First-principles data

Within rev-vdW-DF2, As1 Bi1 In2 (P4mm) is found to have a mean atomic volume of 27 Å3/atom.